Calculations on trigonal K3Cr(AsO4)2 (P-3m1, no. 164) with r²SCAN+U yield a total magnetic moment per atom of 0.00 Bohr magnetons per atom.
With DFT-r2SCAN, we obtain for Co2AgZn3 (Cmmm) a total magnetic moment per atom of 0.51 Bohr magnetons per atom.
Calculations on Mn2Rh5InB2 (P4/mbm) with DFT-r2SCAN yield a total magnetic moment per atom of 0.00 Bohr magnetons per atom.
With DFT-r2SCAN, we obtain for K2PuHfO6 (Fm-3m) a total magnetic moment per atom of 0.00 Bohr magnetons per atom.
Calculations on FrNiI3 (P63/mmc) with r²SCAN+U+rVV10 yield a total magnetic moment per atom of 0.00 Bohr magnetons per atom.
With DFT-r2SCAN, we obtain for monoclinic Co2Ni6Pt (C2/m, no. 12) a total magnetic moment per atom of 0.96 Bohr magnetons per atom.
With DFT-r2SCAN, we obtain for cubic Zr4Fe7Ge6 (Im-3m, no. 229) a total magnetic moment per atom of 0.00 Bohr magnetons per atom.
Calculations on monoclinic Li2BiNpSe4 (P2/m, no. 10) with DFT-r2SCAN yield a total magnetic moment per atom of 0.50 Bohr magnetons per atom.
With r²SCAN+U, we obtain for rhombohedral TlNiAsO4 (R-3, no. 148) a total magnetic moment per atom of 0.00 Bohr magnetons per atom.
Calculations on trigonal Cs3K2ScF9 (P-3m1, no. 164) with DFT-r2SCAN yield a total magnetic moment per atom of 0.07 Bohr magnetons per atom.
With DFT-r2SCAN, we obtain for orthorhombic La3AgGa (Cmcm, no. 63) a total magnetic moment per atom of 0.31 Bohr magnetons per atom.
With r²SCAN+U, we obtain for orthorhombic FeHPO4 (Pnma, no. 62) a total magnetic moment per atom of 0.00 Bohr magnetons per atom.
With r²SCAN+U, we obtain for orthorhombic GdYFe2O6 (Pmc21, no. 26) a total magnetic moment per atom of 0.00 Bohr magnetons per atom.
With r²SCAN+U+rVV10, we obtain for W2NI8 (P-1) a total magnetic moment per atom of 0.09 Bohr magnetons per atom.
Calculations on hexagonal ScCr6Si6 (P6/mmm, no. 191) with DFT-r2SCAN yield a total magnetic moment per atom of 0.00 Bohr magnetons per atom.
With DFT-r2SCAN, we obtain for orthorhombic V2Rh3Si (Cmmm, no. 65) a total magnetic moment per atom of 0.10 Bohr magnetons per atom.